Calculated properties

## orthorhombic NbWS3Te in Pmm2
optB88-vdW results
remark: doubtful: it includes the strain energy of another functional's geometry
formation energy from the elements: -0.86 eV/atom

## YZr4Ru5 in P4/mmm
DFT-r2SCAN results
formation energy from the elements: -0.67 eV/atom